Computed values

According to DFT-PBEsol, Cd3 S4 Te1 Zn2 (space group No. 119) has a Debye temperature Θ<sub>D</sub> from the average sound velocity of 225.2 K.

According to DFT-PBEsol, Al1 Ga1 N4 Sc2 (space group No. 123) has a Debye temperature Θ<sub>D</sub> from the average sound velocity of 860.7 K.

At the SevenNet-l3i5 (machine-learned potential) level, CSi7 (space group Pmm2) shows a Debye temperature Θ<sub>D</sub> from the average sound velocity of 558.8 K.

At the DFT-PBEsol level, Ag1 Mo3 (space group No. 221) shows a Debye temperature Θ<sub>D</sub> from the average sound velocity of 404.2 K.

According to MACE-MPA-0 (machine-learned potential), rock-salt cadmium sulfide (space group No. 225) has a Debye temperature Θ<sub>D</sub> from the average sound velocity of 279.3 K. In experiments on CdS (P63mc), the Debye temperature is 215 K (from elastic constants, low-temperature limit, T = 0).

At the EAM (force field) level, B2 TaW shows a Debye temperature Θ<sub>D</sub> from the average sound velocity of 311.0 K.

At the DFT-r2SCAN level, epsilon-HfH2 (space group I4/mmm) shows a Debye temperature Θ<sub>D</sub> from the average sound velocity of 244.8 K.

At the DFT-PBE level, Cd1 Mg1 S3 Zn1 (space group No. 156) shows a Debye temperature Θ<sub>D</sub> from the average sound velocity of 286.1 K.